Simulation summary

Crystal & Symmetry & Case & Functional & Remark & Result \\
\hline
Ga3B2P3Sb2 & R3m & +1% biaxial strain in the (0001) plane & PET-OMAD-S (machine-learned potential) & - & energy difference ΔE with respect to the unstrained lattice 1.882 meV atom⁻¹; mean in-plane stress σ∥ (positive = tensile) 1.563 GPa \\
TaNbP2 & Pmm2 & - & r²SCAN+rVV10+SOC & - & formation energy per atom -1.1 eV per atom \\
RbRhS2 & R-3m & - & DFT (LDA) & - & lowest q = 0 optical phonon frequency ν_opt (minus sign if imaginary) 89.64 cm-1 \\
Pb2Si3 & C2/m & on the lattice of Sn2Si3 & DFT (r2SCAN) & - & mean distance to the closest neighbouring atom 2.439 Å; ⟨d⟩ from the Pb site to its 4 NNs 2.712 Å \\
CoGeSi & F-43m & - & DFT (r2SCAN) & - & density of states within about 0.2 eV of the Fermi energy 0.376 states/eV per atom; average Fermi velocity 7.233 10⁵ m/s; direction-averaged ωp 6.306 eV; product of resistivity and electron mean free path, averaged over directions 9.362 10⁻¹⁶ Ω m² \\
BiSb3Te6 & Cm & - & DFT (LDA) & doubtful: it includes the strain energy of another functional's geometry & formation energy per atom -0.1 eV per atom \\
Li2SiSe3 & Imm2 & on the lattice of Li2GeSe3 & hybrid DFT (HSE06) & - & computed Eg (direct) 1.737 eV \\
TiMoGe & Pmmn & - & DFT (r2SCAN) & - & formation energy per atom -0.5 eV per atom \\
CdCN2 & R-3m & -0.75% uniaxial strain along [11-20] & mTASK & - & computed Eg (direct) 4.291 eV \\
Br4I3Cl & Imm2 & - & DFT (LDA) & - & electron band mass 0.87 m0 \\
MgGa2HfO6 & R3 & - & DD-r²SCANH & - & computed Eg (direct) 6.727 eV \\
Pb4S2SeTe & P4mm & +4.5% uniaxial strain along [100] & PET-OMAD-S (machine-learned potential) & - & atomic volume 29 Å³ per atom \\
NbPt2S6 & C2/m & - & r²SCAN+rVV10 & without LO-TO splitting & top zone-centre optical mode 357 cm-1 \\
ScCuAl2 & P4/mmm & - & HISS & without LO-TO splitting & top zone-centre optical mode 363 cm-1 \\
RbCu3SSe & P3m1 & on the lattice of CsCu3SSe & DFT (r2SCAN) & without LO-TO splitting & top zone-centre optical mode 396 cm-1 \\
In4S2Te3Se & P1 & +1% biaxial strain in the (010) plane & DFT (PBEsol) & - & lowest q = 0 optical phonon frequency ν_opt (minus sign if imaginary) 30.63 cm-1 \\